{"formula": "rutile SnO2", "sg": "P42/mnm", "case": "Ga on Sn's site next to interstitial H, charge +1, spin 1/2, about C1 symmetry, nucleus: Sn with 6 O at 2.02 to 2.18 Å, 2.18 Å from the atom with the most spin", "xc": "hybrid DFT (HSE06)", "remark": "the isotropic part lacks core polarization", "A(¹¹⁹Sn) principal value (smallest in magnitude) [MHz]": 99.7, "intermediate-magnitude principal component of the tin-119 hyperfine interaction [MHz]": 106, "tin-119 hyperfine tensor eigenvalue with the largest absolute value [MHz]": 121}
{"formula": "B4 ZnO", "case": "Ag_{Zn}-Sn_{Zn} complex, charge +2, spin 1/2, about C1 symmetry, nucleus: Sn with 5 O at 1.96 to 2.15 Å, part of the defect, 3.24 Å from the atom with the most spin", "xc": "hybrid DFT (HSE06)", "remark": "the isotropic part lacks core polarization", "A(¹¹⁹Sn) principal value (smallest in magnitude) [MHz]": 26.0, "intermediate-magnitude principal component of the tin-119 hyperfine interaction [MHz]": 26.1, "tin-119 hyperfine tensor eigenvalue with the largest absolute value [MHz]": 27.9}